First-principles data

DFT (r2SCAN) predicts that Mn4VSc in No. 160 has an interband contribution to ε2 at 3 eV of 14 and an interband contribution to ε2 at 5 eV of 7.9.